Calculated properties

Within DFT (r2SCAN), calcium metatantalate (No. 225) is found to have an energy above hull of 119 meV/atom, a cohesive energy of 7.07 eV/atom, a density of 6.80 g/cm³ and a formation energy with spin-orbit coupling of -3.169 eV/atom.
Hf1 La1 Pd2 (No. 123) was studied in DFT (r2SCAN), where its width of hyperbolic range equals 0.00 eV and its mean interband ε2 from 800 to 2500 nm equals 28.
Within DFT (r2SCAN), EuC2 (I4/mmm) is found to have a log moment slope with log volume of 0.08 and a hydrostatic bulk modulus of 56.3 GPa.
Mn2 Ni7 Y3 (No. 166) was studied in DFT (r2SCAN) (remark: metallic, and in good metals electrons carry most of the heat), where its bulk over shear modulus equals 2.23, its longitudinal sound speed equals 5.24 km/s, its transverse sound speed equals 2.77 km/s, its mean sound speed equals 3.10 km/s, its Debye temperature equals 375 K and its minimum lattice thermal conductivity equals 0.99 W/(m K).
Within r2SCAN+rVV10, Sn1 Sr4 Te5 (No. 139) is found to have an elastic constant (C11) of 68.9 GPa, an elastic constant (C12) of 36.2 GPa, an elastic constant (C13) of 9.9 GPa, an elastic constant (C33) of 93.1 GPa, an elastic constant (C44) of 14.3 GPa and an elastic constant (C66) of 43.0 GPa.
Within r2SCAN+rVV10, As1 Br3 Ca1 Eu2 (No. 123) is found to have a mean Bader charge (Ca) of 1.50 e, a mean Bader charge (Eu) of 1.44 e, a mean Bader charge (As) of -1.92 e and a mean Bader charge (Br) of -0.82 e.
C₃₀H₄₆ (No. 2) was studied in r2SCAN+rVV10, where its elastic constant (C44) equals 8.9 GPa, its elastic constant (C55) equals 7.4 GPa, its elastic constant (C66) equals 3.5 GPa, its elastic constant (C14) equals -2.0 GPa, its elastic constant (C15) equals -0.7 GPa and its elastic constant (C16) equals 0.3 GPa.
Within DFT (r2SCAN), Al1 Er2 (No. 62) is found to have a mean Bader charge (Er) of 1.02 e and a mean Bader charge (Al) of -2.04 e.
15R-zinc sulphide (No. 160) was studied in r2SCAN with spin–orbit coupling, where its r2SCAN gap with the coupling equals 2.74 eV. When ZnS (zincblende, F-43m) is measured, the band gap is 3.66 eV (300 K, direct).
Cl3 Ge1 Tl1 (No. 11) was studied in r2SCAN+rVV10, where its volume equals 27.9 Å³/atom.
Within DFT (r2SCAN), Co2ZnAl (P4/mmm) is found to have a reflectance (450 nm) of 49 %, a reflectance (550 nm) of 48 %, a reflectance (633 nm) of 56 % and a reflectance (650 nm) of 58 %.
Ba3 In9 Pt2 (No. 71) was studied in DFT (r2SCAN), where its resistivity times mean free path along worst axis equals 40.7 ×10⁻¹⁶ Ω m².
Within DFT (r2SCAN), Cu2Au3Al2 (Immm) is found to have a formation energy of -0.19 eV/atom.
C₈H₈Br₂F₂ (No. 14) was studied in r2SCAN+rVV10, where its bulk over shear modulus equals 2.31, its longitudinal sound speed equals 2.76 km/s, its transverse sound speed equals 1.45 km/s, its mean sound speed equals 1.62 km/s, its Debye temperature equals 218 K and its minimum lattice thermal conductivity equals 0.65 W/(m K).
Within r2SCAN+rVV10, C14H13N5O5S (P-1) is found to have a formation energy of -0.29 eV/atom.
Cs2SnGe3O9 (P63/m) was studied in DFT (r2SCAN), where its mean electron effective mass equals 0.39 m_e.
C₁₀H₁₈Cu₂N₄O₁₀ (No. 2) was studied in r2SCAN+rVV10, where its computed least direct gap equals 2.21 eV.
Bi1 F6 O2 (No. 2) was studied in r2SCAN+rVV10, where its nearest neighbours (O–O) equals 1.14 Å and its nearest neighbours (Bi–F) equals 1.98 Å.
Within r2SCAN+U shifted to the HSE06 gap, F6 Mg1 O2 V2 (No. 5) is found to have a refractive index at 589 nm (at 36° from a) of 1.57, a refractive index at 589 nm (at 18° from c) of 1.88 and a refractive index at 589 nm (along b) of 1.94.
Ir1 Rh1 V6 (No. 200) was studied in DFT (r2SCAN), where its interband ε2 (3 eV) equals 18 and its interband ε2 (5 eV) equals 9.9.
Within r2SCAN+rVV10, Rb2NaNpCl6 (P21/c) is found to have a sizes of spin moments (with spin-orbit coupling, Np) of 3.55 μB and a net spin moment (with spin-orbit coupling) of 3.88 μB per formula unit.
Within r2SCAN+U, NpBrCl2 (Cc) is found to have a mean Bader charge (Np) of 2.09 e, a mean Bader charge (Br) of -0.66 e and a mean Bader charge (Cl) of -0.71 e.
LaVO₂(IO₃)₄·H₂O (No. 4) was studied in DFT (r2SCAN), where its electrons per atom (filled shells, La 5d) equals 1.1, its band centre from the valence band top (filled shells, La 5d) equals -3.06 eV, its electrons per atom (filled shells, La 4f) equals 0.2, its band centre from the valence band top (filled shells, La 4f) equals -1.85 eV, its electrons per atom (filled shells, V 3d) equals 2.9 and its band centre from the valence band top (filled shells, V 3d) equals -2.77 eV.
Ge3 Ru1 Y3 (No. 12) was studied in DFT (r2SCAN), where its field gradient Vzz (Ru) equals -4.20 ×10²¹ V/m², its field gradient's asymmetry (Ru) equals 0.70, its quadrupole coupling size (Ru) equals 46.7 MHz and its highest NQR line (Ru) equals 13.0 MHz.